Simulation summary

Q: What does PBE0-D3(BJ)//ωB97X-D3(BJ) give for the entrance-channel complex of the gas-phase ZrF4 + CH3 → ZrF3 + CH3F abstraction (S = 1/2) (remark: not checked against measurements)?
A: The enthalpy at 298 K relative to the separated reactants is -18.2 kJ/mol.

Task: estimate the DFT (r2SCAN) result for oxygen vacancy in amorphous In–Zn–O (In:Zn = 5:1) (S2 (174-atom structural model)) (remark: a learned potential made the glass; not checked against measurements).
Answer: mean energy over all O sites, relative to the most stable form found (charge +2, each only locally relaxed) 1.23 eV and standard deviation of the energy over all O sites (charge +2, each only locally relaxed) 0.60 eV

Q: What does HISS give for absorbed moisture (a single H2O, molecular or as two -OH groups) in low-density amorphous InGaZnO4 at 4.75 g/cc (at a site beside a void where it rests at charge 0 as two hydroxyls, with O bonded to Zn at 2.08 Å, Zn at 2.13 Å, Zn at 2.16 Å, and O bonded to Zn at 1.99 Å, In at 2.12 Å) (remark: a learned potential made the glass; not checked against measurements, and a related check on crystals missed; one site in one model)?
A: The energy as two hydroxyls less that as the whole molecule is -1.20 eV.

Task: estimate the r2SCAN on r2SCAN+rVV10 geometries result for a surface Ru atom (bonded to 9 Ru, and to Cl of the adsorbate; 1.2 Å below the adsorbate-free surface's top heavy atom) beside intact adsorbed AlCl3 on Ru(0001) slab with an ordered (2×2) overlayer of O adatoms in threefold hcp positions (¼ monolayer) (adsorbed at an areal density of 0.99/nm²).
Answer: Bader charge of Ru (ground state) 0.10 e and Bader charge of Ru (with the core hole, counting its charge) -0.19 e

Task: estimate the CCSD(T)//ωB97X-D3(BJ) result for the gas-phase dissociative ionization e⁻ + Sn(OH)3 → Sn(OH)2 + OH⁺ + 2 e⁻ (remark: not checked against measurements).
Answer: thermochemical threshold energy at 0 K 14.70 eV

Q: What does HSE06 on r2SCAN geometries give for an In atom (bonded to 5 O at 2.09 to 2.30 Å) in amorphous In-Ga-Zn-O (In:Ga:Zn = 3:1:1) (pristine, quenched model 4) (remark: such values missed their lab check, which had only other elements; a learned potential made the glass)?
A: The quadrupole coupling C_Q of ¹¹⁵In is -172 MHz.

Task: estimate the B2GP-PLYP-D3(BJ)//ωB97X-D3(BJ) result for dissociative electron attachment to gas-phase WH2F4 yielding F⁻ and WH2F3 (remark: not checked against measurements).
Answer: thermochemical threshold energy at 0 K 1.51 eV

Task: estimate the optB88-vdW//rev-vdW-DF2 result for the reaction Al(CH3CH(CH2)CH3)3(g) + Ir(acac)(CO)2(g) → IrAl(s) + CH3C(O)CHCCH2(g) + 2 CH3C(CH2)CH3(g) + CH3CCH(g) + 3 CO(g) + 4 H2(g) (acac: acetylacetonate) (remark: this method missed its lab check, putting depositions too far uphill).
Answer: electronic reaction energy 7.56 eV, reaction free energy with each gas at 1 bar (200 °C) 0.01 eV, reaction free energy with each gas at 1 bar (300 °C) -1.30 eV and reaction free energy with each gas at 1 bar (400 °C) -2.62 eV

Task: estimate the rev-vdW-DF2 result for atomic H adsorbed on Al-terminated θ-CuAl2(001) precovered with 2.2 acac per nm² (1.83 nm² cell, acac: acetylacetonate) (remark: the layer has a lower arrangement that the search missed).
Answer: shortest bond from adsorbate H to surface Al 1.68 Å

Q: What does DD-RSH-CAM give for an As_O center in beta-Ga2O3 (4i lattice site, nearest-neighbour shell of 3 Ga atoms, mean separation 1.87 Å) (remark: the host's gap may be too wide; this method missed its lab check)?
A: The transition level above valence band (+1/-1) is 4.82 eV and the transition level below conduction band (+1/-1) is 0.93 eV.

Task: estimate the DFT-PBEsol result for Ni→Al substitution (Ni in place of Al) at the Σ3 (111)[1-10] symmetric tilt GB in CsCl-structure NiAl (a single antisite in a boundary cell of area 0.57 nm²) (remark: not checked against measurements).
Answer: segregation energy from a substitutional site in bulk NiAl (negative if bound) (most stable site) -0.06 eV

Task: estimate the scalar-relativistic PBE0 result for a single gas-phase pair of neutral Cr and Ba atoms (zero of energy at infinitely separated atoms, lowest electronic state obtained) (remark: not checked against measurements).
Answer: interaction energy (1.3 Å apart) 44.69 eV, interaction energy (1.4 Å apart) 29.27 eV, interaction energy (1.5 Å apart) 19.20 eV, interaction energy (1.6 Å apart) 12.62 eV, interaction energy (1.8 Å apart) 5.682 eV and interaction energy (2 Å apart) 2.639 eV

Task: estimate the r2SCAN+rVV10 result for AlEt3 adsorbed on Si0.5Ge0.5(100), with OH on each dimer's Si and H on its Ge, on alternate sides of the row (coverage 0.82 per nm², intact) (remark: one random arrangement of the alloy; at best metastable, as a reacted form is lower in r2SCAN+rVV10).
Answer: shortest bond from adsorbate Al to surface O 1.96 Å and largest change in Al-C bond length on adsorption 0.035 Å

Q: What does ωB97M(2)//PBE0-D3(BJ) give for the gas-phase reaction SbMe3 + H2O → SbMe2(OH) + CH4 (remark: not checked against measurements; the barrier from the reactants' complex may be much higher)?
A: The activation enthalpy at 298 K (one step, from separated reactants) is 182.2 kJ/mol.

Task: estimate the ωB97M-V//ωB97X-D3(BJ) result for the gas-phase dissociation IrCp(thf) → Ir(thf) + Cp (thf: tetrahydrofuran) (remark: not checked against measurements; includes a large, rough spin-orbit shift; a ground state's spin is unsure).
Answer: bond dissociation energy at 0 K 3.54 eV

Q: What does transition-state theory on r2SCAN+rVV10 give for HfCl4 adsorbed on a full inhibitor layer of aniline (bound by aniline → C6H6N* + ½ H2; 4.5 per nm²), less one molecule per cell, on bare TiN(100) (1.78 nm² cell, gas at 10 Pa) (remark: not checked against measurements; with estimated vibrations)?
A: The log10 of the equilibrium fractional coverage by the intact molecule, ignoring reactions (250 °C) is -6.8.